{"compound": "CsPaPdTe₃", "space_group": "P2₁/m", "method": "r2SCAN+rVV10", "magnetisation [T]": 0.012, "spin polarisation at Fermi level [%]": 85}